Sc4ZrO (P-1), neutral Sc vacancy (14-fold site), 36-atom cell | r²SCAN | density of states within about 0.4 eV of the Fermi level: 1.060 states/eV per atom
Zr4Sn (Imma) | TM (remark: doubtful: it includes the strain energy of another functional's geometry) | formation energy: -0.30 eV per atom
δ′-dititanium nitride, Bi(Ti), site fraction 1/20 | HSE06 (remark: doubtful: it includes the strain energy of another functional's geometry) | substitution energy: 5.55 eV
(100) Ba4SbTe2Cl surface (I4/mmm), film 10.3 angstroms in thickness | r2SCAN+D3(BJ)-ATM | electron affinity: 2.28 eV